Computed values

1. IrCo3 (0001) surface in P6_3/mmc, 6.2 Å film: DFT (PBE) net moment 1.35 μB per atom
2. InBAl2Sb4 in Pmm2, neutral missing boron atom, 32-atom cell: revPBE+D3(BJ) density of states within about 0.4 eV of the Fermi level 0.255 states/eV per atom
3. Al3As2Sb in P3m1: MACE-MPA-0 (machine-learned potential) elastic constant C44 27.01 GPa, Poisson's ratio (Hill average) 0.309, Vickers hardness (empirical estimate) 4.568 GPa
4. Hf5CN4 in R-3m, neutral missing hafnium atom (site 3 of 3), 30-atom cell: DFT (PBE) mean outward shift of the defect site's first shell of neighbours 0.098 Å, largest shift of a host atom 0.117 Å
5. Hf2CN in P4/mmm: DFT (PBEsol) density of states within about 0.4 eV of the Fermi level 0.220 states/eV per atom, highest zone-centre vibration of the computed cell 581.9 cm⁻¹, energy of mixing from HfC and HfN in the Fm-3m structure -62.52 meV/atom
6. RuCo (001) surface in Cmcm, 11.7 Å film: DFT-LDA work function 5.18 eV
7. ordered AlP0.5As0.5 in R3m, neutral missing arsenic atom, under +1.2% of biaxial strain in the (0001) plane ({111} on the underlying cubic axes), 52-atom cell: DFT (PBEsol) mean outward shift of the defect site's first shell of neighbours -0.272 Å, largest shift of a host atom 0.356 Å
8. Al2ZnO4 in I4_1/amd, antimony-on-zinc substitution, 1 in 4: MACE-MPA-0 (machine-learned potential) substitution energy 4.22 eV
9. 2H delafossite GaCuO2 (11-20) surface, 4.5 Å film: SevenNet-l3i5 (machine-learned potential) surface energy 0.90 J/m²
10. MoSeTe in Cm, neutral Te vacancy (site 1 of 4), 24-atom cell, from the pure elements: rev-vdW-DF2 defect formation energy 2.27 eV
11. rutile HfO2 in P4_2/mnm, nitrogen-on-oxygen substitution, 1 in 16: DFT (PBEsol) substitution energy 5.42 eV
12. zinc blende CdTe (110) surface, 7.0 Å film: revPBE electron affinity 3.48 eV [lab value: CdTe (cubic, F-43m): electron affinity = 4.28 eV]
13. NiPd in R-3m: SevenNet-0 (machine-learned potential) volume 13.4 Å³ per atom
14. Mg5Zn2O7 in C2/m, (100) surface, 9.4 Å film: HSE06@PBE calculated band gap 3.77 eV
15. TaHf4C5 in I4/m, neutral tantalum-on-hafnium antisite, 30-atom cell: r2SCAN meta-GGA mean outward shift of the defect site's first shell of neighbours -0.036 Å, largest shift of a host atom 0.040 Å
16. ReW2TaSe8 in Pmm2, chromium-on-tungsten substitution (site 1 of 2), 1 in 4: DFT (PBE) (remark: doubtful: it includes the strain energy of another functional's geometry) substitution energy 0.14 eV